Crystal	Symmetry	System	Theory	Remark	Maximum atom-resolved spin moment [μ_B]
Sc2TiVO6	R3	-	LDA	not the ground state	1.782
quadruple perovskite CaCu3Mn4O12	-	-	WC	-	2.453
BaMnCO3F2	P63/m	-	LDA+U	-	4.621
UV2O6	P-31m	-	HISS	-	1.211
Na2MnSnBr6	R3	-	r2SCAN	-	4.601
Ag3In2GaSe6	C2	Pb incorporated on the In sublattice (site 1 of 3), 1/4 substitution	LMBJ	-	0.165
Cs2U2O7	C2/m	neutral O monovacancy (3-fold site), periodic cell with 33 atoms	PBEsol	-	0.287
NiTeO2	P1	neutral O monovacancy (site 7 of 8), periodic cell with 32 atoms	PBEsol	-	1.107